Computed values

| Crystal | Space group | Theory | Remark | Result |
|---|---|---|---|---|
| KAlS2 | C2 | LDA | doubtful: it includes the strain energy of another functional's geometry | E_form -1.34 eV/atom |
| Ca4SbTe2Cl | I4/mmm | r²SCAN50 | - | computed minimum direct energy gap 4.087 eV |